First-principles data

At the r²SCAN level, LaAgGa3 [I-4m2] shows a states at the Fermi level of 0.27 per eV per atom.
According to r2SCAN+rVV10, Pd3AuBi8 [R-3] has a states at the Fermi level of 0.39 per eV per atom.
According to r²SCAN, YSc3Ag4 [P4/mmm] has a states at the Fermi level of 0.68 per eV per atom.
According to r²SCAN, RhIr5Ga6 [Cmmm] has a states at the Fermi level of 0.32 per eV per atom.
At the r²SCAN level, Ca5Mg2Zn2Ga [P4/mbm] shows a states at the Fermi level of 0.72 per eV per atom.
At the r2SCAN+U level, CuIr2O6 [P321] shows a states at the Fermi level of 0.58 per eV per atom.
According to r²SCAN, TiW [P4/nmm] has a states at the Fermi level of 0.84 per eV per atom.
According to r²SCAN, Li2NbO3 [Immm] has a states at the Fermi level of 0.22 per eV per atom.
At the r²SCAN level, ScHf3Zn4 [Pmmm] shows a states at the Fermi level of 0.59 per eV per atom.
According to r2SCAN+rVV10, LiAg5Br8 [I-4] has a states at the Fermi level of 0.60 per eV per atom.
At the r²SCAN level, Cr2RhB2 [Immm] shows a states at the Fermi level of 0.46 per eV per atom.
At the r²SCAN level, Zr3AuIn2 [P4/mmm] shows a states at the Fermi level of 0.65 per eV per atom.
At the r²SCAN level, ScPtAuIn [F-43m] shows a states at the Fermi level of 0.45 per eV per atom.
At the r²SCAN level, YIr3Si7 [R-3c] shows a states at the Fermi level of 0.012 per eV per atom.
At the r2SCAN+U level, Np6PuO12 [P-1] shows a states at the Fermi level of 0.47 per eV per atom.
According to r²SCAN, Y6SbAs2S3 [C2/m] has a states at the Fermi level of 0.33 per eV per atom.